First-principles data

Compound, Symmetry, Functional, Result
GdNiC2, Amm2, LDA, maximum local magnetic moment 6.84 μB; μ_0M 0.00 T; magnitude of the spin polarization at the Fermi level 0.0 %; FM stabilisation energy against the most favourable competing order -7 meV per magnetic atom
CaEu2H6, P-62m, HSE06, volume 13.0 A^3/atom
tetragonal Ge2InPa2, "P4/mbm, tetragonal", r²SCAN, incompressibility 91 GPa
Ti2Mn3Ge3O, P63/mcm, r²SCAN, computed band gap 0.00 eV